DFT results

In2Mg3Se6 (space group #146) was studied in evGW0 from r2SCAN, where its minimum vertical QP gap in eigenvalue-only self-consistent GW with fixed W (evGW0) equals 2.77 eV.